DFT results

C6H4S4 in P-1, at 3 GPa | rVV10 | orientationally averaged effective hole mass (harmonic average) 1.791 m₀
Cs2TlBr3 in Immm | PBEsol (remark: doubtful) | orientationally averaged effective hole mass (harmonic average) 1.211 m₀
Mo4SSe3Te4 in Cm, +2.4% shear strain between [010] and [100] | r2SCAN+rVV10 | orientationally averaged effective hole mass (harmonic average) 1.564 m₀ | strain energy 0.715 meV per atom | shear stress 0.410 GPa
C5H5Cl3Hf in P21/m, at 1.5 GPa | LDA | orientationally averaged effective hole mass (harmonic average) 2.915 m₀